Computed values

When CsDyO2 (R-3m) is calculated with OFR2 (remark: doubtful: the average over energy may be far from the value at the Fermi level itself, and can even change the other way), the density of electronic states g(E) within roughly 0.2 eV on either side of the Fermi level is 1.090 states/eV per atom.